DFT results

barium magnesium rhenium nitride (Ba2MgReN4) (P21/m) was studied in r2SCAN meta-GGA, where its 1D u_rms(Ba) at 0 K equals 0.037 Å, its 1D u_rms(Mg) at 0 K equals 0.051 Å, its 1D u_rms(Re) at 0 K equals 0.028 Å and its 1D u_rms(N) at 0 K equals 0.061 Å.